DFT results

Task: estimate the r2SCAN meta-GGA result for an O atom (bonded to 1 In, 1 Ga and 2 Zn; 2.91 Å from the defect) at an O vacancy (charge 0; the missing O was bonded to 1 In, 1 Ga and 2 Zn; nearest metals Ga at 1.5 Å, Zn at 1.8 Å, In at 2.3 Å, Zn at 2.6 Å and Ga at 3.4 Å) in amorphous InGaZnO4 quenched at 270 K/ps (remark: not checked against measurements; a learned potential made the glass; the structure isn't a minimum in HSE06; includes a lasting rearrangement of the glass; with the core hole its sign may differ).
Answer: ΔEB(O 1s, initial state) with respect to the pristine-film O average -0.24 eV and defect-induced initial-state shift in the O 1s binding energy of the same atom -0.12 eV